Simulation summary

[r2SCAN+rVV10] pyridine on clean Ir(111), molecular adsorption, coverage 0.98 nm⁻²: shortest bond from adsorbate C to surface Ir = 2.17 Å, shortest bond from adsorbate N to surface Ir = 2.14 Å, largest change in C-C bond length on adsorption = 0.087 Å, largest change in C-N bond length on adsorption = 0.065 Å